DFT results

1. fcc silver, Al_Ag-V_Ag pair, at the energy minimum of the migration path: DFT-PBEsol (remark: a rival form or path lies close; this method missed its lab check) lowest principal value of the force dipole tensor (positive when it dilates the crystal) -5.9 eV, intermediate eigenvalue of the elastic dipole tensor (positive for lattice expansion) -5.3 eV, largest eigenvalue of the defect force-dipole tensor (positive when the defect expands the lattice) -5.3 eV
2. diamond cubic Si (space group Fd-3m), In on Si's site next to interstitial Ni, in its lowest form at each charge: DFT-r2SCAN lowest diagonal component of the elastic dipole tensor in its principal axes, for charge state -1 and a Fermi level at the valence band edge (positive if it swells the crystal) 8.3 eV, elastic dipole tensor, middle principal component, q = -1, EF at VBM, positive if the defect expands the lattice 8.3 eV, largest elastic dipole eigenvalue at charge -1, Fermi energy at the valence-band maximum (positive if the lattice expands) 9.8 eV
3. α-quartz silica, Al_Si-Al_Si pair, most favourable atomic arrangement for each defect charge: DD-r2SCAN (remark: the supercell may bias an open shell's anisotropy; not checked against measurements) lowest diagonal component of the elastic dipole tensor in its principal axes, for charge state -1 and a Fermi level at the valence band edge (positive if it swells the crystal) 1.2 eV, elastic dipole tensor, middle principal component, q = -1, EF at VBM, positive if the defect expands the lattice 4.1 eV, largest elastic dipole eigenvalue at charge -1, Fermi energy at the valence-band maximum (positive if the lattice expands) 7.1 eV
4. ferroelectric orthorhombic hafnium oxide, Sc_Hf-V_O pair, most favourable atomic arrangement for each defect charge: DD-r2SCAN (remark: not checked against measurements) lowest diagonal component of the elastic dipole tensor in its principal axes, for charge state +1 and a Fermi level at the valence band edge (positive if it swells the crystal) -5.7 eV, elastic dipole tensor, middle principal component, q = +1, EF at VBM, positive if the defect expands the lattice 2.2 eV, largest elastic dipole eigenvalue at charge +1, Fermi energy at the valence-band maximum (positive if the lattice expands) 4.6 eV
5. zinc-blende gallium phosphide, Mg_Ga-Si_Ga pair, most favourable atomic arrangement for each defect charge: DFT-r2SCAN (remark: not checked against measurements) P_min (q = 0), lowest principal value of the elastic dipole tensor Pij (P > 0 for expansion) 1.4 eV, intermediate eigenvalue of the elastic dipole tensor in charge state 0 (positive for lattice expansion) 1.8 eV, elastic dipole tensor, max. principal value (q = 0, > 0 for expansion) 2.4 eV
6. cubic zinc telluride, Al_Zn-Al_Zn pair, most favourable atomic arrangement for each defect charge: DFT-r2SCAN (remark: the pair may not be bound; not checked against measurements) lowest diagonal component of the elastic dipole tensor in its principal axes, for charge state +2 and a Fermi level at the valence band edge (positive if it swells the crystal) 4.9 eV, elastic dipole tensor, middle principal component, q = +2, EF at VBM, positive if the defect expands the lattice 5.1 eV, largest elastic dipole eigenvalue at charge +2, Fermi energy at the valence-band maximum (positive if the lattice expands) 5.1 eV
7. ordered Hf0.5Zr0.5O2 (space group Pc), Al_Zr-W_Hf pair, ordered alloy, ground-state structure in each charge state: DFT-r2SCAN (remark: not checked against measurements) lowest diagonal component of the elastic dipole tensor in its principal axes, for charge state +1 and a Fermi level at the valence band edge (positive if it swells the crystal) -19.8 eV, elastic dipole tensor, middle principal component, q = +1, EF at VBM, positive if the defect expands the lattice -12.4 eV, largest elastic dipole eigenvalue at charge +1, Fermi energy at the valence-band maximum (positive if the lattice expands) 0.7 eV
8. rhombohedral lanthanum aluminate, N_O-V_La pair, most favourable atomic arrangement for each defect charge: DFT-r2SCAN (remark: rough, as the host's stress is far from linear; not checked against measurements) lowest diagonal component of the elastic dipole tensor in its principal axes, for charge state +2 and a Fermi level at the valence band edge (positive if it swells the crystal) 2.9 eV, elastic dipole tensor, middle principal component, q = +2, EF at VBM, positive if the defect expands the lattice 6.0 eV, largest elastic dipole eigenvalue at charge +2, Fermi energy at the valence-band maximum (positive if the lattice expands) 14.2 eV
9. θ-alumina (space group C2/m), Zn_Al-V_Al pair, at the energy minimum of the migration path: DFT-HSE06 (remark: the pair may not be bound; a rival form or path lies close; not checked against measurements) lowest diagonal component of the elastic dipole tensor in its principal axes, for charge state -4 and a Fermi level at the valence band edge (positive if it swells the crystal) -4.9 eV, elastic dipole tensor, middle principal component, q = -4, EF at VBM, positive if the defect expands the lattice 9.6 eV, largest elastic dipole eigenvalue at charge -4, Fermi energy at the valence-band maximum (positive if the lattice expands) 20.6 eV
10. 4H-SiC (space group P63mc), Si on C's site next to interstitial O, in its lowest form at each charge: DD-r2SCAN (remark: not checked against measurements) P_min (q = 0), lowest principal value of the elastic dipole tensor Pij (P > 0 for expansion) 27.6 eV, intermediate eigenvalue of the elastic dipole tensor in charge state 0 (positive for lattice expansion) 28.4 eV, elastic dipole tensor, max. principal value (q = 0, > 0 for expansion) 44.5 eV
11. cubic scandium oxide, La_i defect, at the energy minimum of the migration path: DFT-PBEsol (remark: a rival form or path lies close; not checked against measurements) lowest diagonal component of the elastic dipole tensor in its principal axes, for charge state +3 and a Fermi level at the valence band edge (positive if it swells the crystal) 20.6 eV, elastic dipole tensor, middle principal component, q = +3, EF at VBM, positive if the defect expands the lattice 23.0 eV, largest elastic dipole eigenvalue at charge +3, Fermi energy at the valence-band maximum (positive if the lattice expands) 23.0 eV
12. bixbyite In2O3 (space group Ia-3), Ga on In's site, in its lowest form at each charge: DFT-HSE06 (remark: not checked against measurements) P_min (q = 0), lowest principal value of the elastic dipole tensor Pij (P > 0 for expansion) -9.6 eV, intermediate eigenvalue of the elastic dipole tensor in charge state 0 (positive for lattice expansion) -9.6 eV, elastic dipole tensor, max. principal value (q = 0, > 0 for expansion) -7.5 eV
13. monoclinic gallium oxide, Fe_Ga-S_O pair, most favourable atomic arrangement for each defect charge: DFT-r2SCAN (remark: the supercell may bias an open shell's anisotropy; not checked against measurements) P_min (q = 0), lowest principal value of the elastic dipole tensor Pij (P > 0 for expansion) 11.7 eV, intermediate eigenvalue of the elastic dipole tensor in charge state 0 (positive for lattice expansion) 13.9 eV, elastic dipole tensor, max. principal value (q = 0, > 0 for expansion) 19.4 eV
14. tetragonal hafnium silicate (HfSiO4) (space group I41/amd), Fe_i defect, at the energy minimum of the migration path: DFT-HSE06 (remark: the supercell may bias an open shell's anisotropy; not checked against measurements) lowest diagonal component of the elastic dipole tensor in its principal axes, for charge state +3 and a Fermi level at the valence band edge (positive if it swells the crystal) 13.5 eV, elastic dipole tensor, middle principal component, q = +3, EF at VBM, positive if the defect expands the lattice 13.6 eV, largest elastic dipole eigenvalue at charge +3, Fermi energy at the valence-band maximum (positive if the lattice expands) 24.2 eV
15. cubic calcium fluoride (CaF2) (space group Fm-3m), Na_Ca-F_i pair, most favourable atomic arrangement for each defect charge: DD-r2SCAN (remark: not checked against measurements) P_min (q = 0), lowest principal value of the elastic dipole tensor Pij (P > 0 for expansion) 5.9 eV, intermediate eigenvalue of the elastic dipole tensor in charge state 0 (positive for lattice expansion) 6.8 eV, elastic dipole tensor, max. principal value (q = 0, > 0 for expansion) 9.3 eV
16. wurtzite gallium nitride (space group P63mc), Mn_Ga-Sn_Ga pair, most favourable atomic arrangement for each defect charge: DD-r2SCAN (remark: not checked against measurements) lowest diagonal component of the elastic dipole tensor in its principal axes, for charge state +1 and a Fermi level at the valence band edge (positive if it swells the crystal) 4.6 eV, elastic dipole tensor, middle principal component, q = +1, EF at VBM, positive if the defect expands the lattice 12.3 eV, largest elastic dipole eigenvalue at charge +1, Fermi energy at the valence-band maximum (positive if the lattice expands) 15.2 eV
17. wurtzite zinc oxide, Pb_Zn defect, most favourable atomic arrangement for each defect charge: DFT-HSE06 (remark: not checked against measurements) P_min (q = 0), lowest principal value of the elastic dipole tensor Pij (P > 0 for expansion) 12.3 eV, intermediate eigenvalue of the elastic dipole tensor in charge state 0 (positive for lattice expansion) 12.3 eV, elastic dipole tensor, max. principal value (q = 0, > 0 for expansion) 13.1 eV
18. theta-tantalum nitride (space group P-6m2), Ag_Ta-V_Ta pair, at the energy minimum of the migration path: RPBE (remark: not checked against measurements) lowest principal value of the force dipole tensor (positive when it dilates the crystal) -18.8 eV, intermediate eigenvalue of the elastic dipole tensor (positive for lattice expansion) 5.7 eV, largest eigenvalue of the defect force-dipole tensor (positive when the defect expands the lattice) 6.4 eV
19. zinc-blende boron nitride, C_N-S_N pair, most favourable atomic arrangement for each defect charge: DFT-HSE06 (remark: not checked against measurements) lowest diagonal component of the elastic dipole tensor in its principal axes, for charge state +1 and a Fermi level at the valence band edge (positive if it swells the crystal) 20.7 eV, elastic dipole tensor, middle principal component, q = +1, EF at VBM, positive if the defect expands the lattice 30.1 eV, largest elastic dipole eigenvalue at charge +1, Fermi energy at the valence-band maximum (positive if the lattice expands) 31.5 eV